First-principles data

[HSE06] monoclinic HfO2, C-Mg pair (C_O–Mg_Hf), charge -1, spin 1/2, on the O site with 3 Hf at a mean 2.08 Å, about C1 symmetry, nucleus: O with 1 C at 1.39 Å, 1 Mg at 2.12 Å and 2 Hf at 2.22 to 2.72 Å, 1.39 Å from the atom with the most spin (remark: this charge is never the stable one): ¹⁷O isotropic hyperfine coupling constant = -14.6 MHz, anisotropic ¹⁷O hyperfine coupling constant b (A∥ = a + 2b) = -18.2 MHz, ¹⁷O quadrupole coupling constant = -8.39 MHz, nuclear quadrupole coupling asymmetry η = 0.61, ∫(ρ↑ − ρ↓) dV over the atom's Voronoi cell = 0.110 electrons, l = 0 projected spin population in the atom's PAW sphere = 0.002 electrons